Within PBEsol, the gadolinium nickel arsenide Gd2Ni12As7 (P-6) is found to have an a-axis length of 9.239 Å and a lattice parameter c of 3.800 Å.